{"compound": "elementary step cyclo[C(CHCH₃)CHCHCHCHCH]* → cyclo[C(CHCH₂)CHCHCHCHCH]* + H* on the Ru(0001) surface", "method": "RPBE//rev-vdW-DF2", "activation barrier from the adsorbed reactant [eV]": 0.84}